* amorphous In-Ga-Zn oxide (In:Ga:Zn = 4:1:1), Ga atom (with a share of the trapped electrons; neighbours O at 1.82, 1.84 and 1.95 Å; nearest metal In at 2.60 Å; 1.47 Å from the defect) at an O vacancy with one H 3.2 Å away (charge -1; as H on metal; the missing O was bonded to 2 In, 1 Ga and 1 Zn; the metals nearest to the vacant site are Ga at 1.5 Å, In at 1.9 Å, In at 2.1 Å, Ga at 3.7 Å and In at 3.8 Å): LAK ΔSCF on r2SCAN geometries (remark: not checked against measurements; a learned potential made the glass; it may ionize in a larger cell; metals trap two of the electrons, and in HSE06 such forms are almost never as stable as charge +1; includes a lasting rearrangement of the glass; without the cell's charged background, about 0.2 eV higher per unit of positive charge) core-level Ga 2p binding-energy shift (relative to its element's mean in the defect-free film) -0.53 eV
* non-crystalline Ga-Zn oxide of metal composition Ga:Zn = 1:2, Ga atom (neighbours O at 1.80, 1.83, 1.84 and 1.88 Å; nearest metal Ga at 3.05 Å), quenched structure 3, no defects: r2SCAN ΔSCF (remark: not checked against measurements; a learned potential made the glass) core-level Ga 2p binding-energy shift (relative to its element's mean in the defect-free film) 0.31 eV
* amorphous In-Ga-Zn oxide (In:Ga:Zn = 2:1:1), Ga atom (neighbours O at 1.86, 1.91, 1.96 and 1.97 Å; H at 1.79 Å; nearest metal Zn at 2.88 Å; 1.7 Å from the defect) at an O vacancy holding two H (charge +2; as one H on metal and a hydroxyl; the missing O was bonded to 1 In, 2 Ga and 1 Zn; nearest metals Ga at 1.7 Å, Zn at 2.0 Å, In at 2.2 Å, Ga at 2.9 Å and In at 3.8 Å): r2SCAN ΔSCF (remark: not checked against measurements; a learned potential made the glass; without the cell's charged background, about 0.2 eV higher per unit of positive charge) core-level Ga 2p binding-energy shift (relative to its element's mean in the defect-free film) 0.42 eV
* non-crystalline Ga-Zn oxide of metal composition Ga:Zn = 1:1, Ga atom (with a share of the trapped electrons; neighbours O at 1.86, 1.87 and 1.89 Å; nearest metal Ga at 2.58 Å; 2.88 Å from the defect) at interstitial H (charge -1; as a hydroxyl; nearest metals Zn at 2.6 Å, Ga at 2.6 Å, Zn at 2.7 Å, Zn at 2.8 Å and Ga at 2.9 Å): r2SCAN ΔSCF (remark: not checked against measurements; a learned potential made the glass; metals trap two of the electrons; without the cell's charged background, about 0.2 eV higher per unit of positive charge) core-level Ga 2p binding-energy shift (relative to its element's mean in the defect-free film) -0.46 eV
* non-crystalline Ga-Zn oxide of metal composition Ga:Zn = 5:1, Ga atom (with a share of the trapped electrons; neighbours O at 1.86, 1.87 and 1.94 Å; nearest metal Ga at 2.41 Å; 3.94 Å from the defect) at interstitial H (charge -1; as a hydroxyl; nearest metals Ga at 2.4 Å, Ga at 2.5 Å, Ga at 2.6 Å, Ga at 3.1 Å and Ga at 3.2 Å): HSE06 ΔSCF on r2SCAN geometries (remark: not checked against measurements; a learned potential made the glass; metals trap two of the electrons; includes a lasting rearrangement of the glass; without the cell's charged background, about 0.2 eV higher per unit of positive charge) core-level Ga 2p binding-energy shift (relative to its element's mean in the defect-free film) -0.35 eV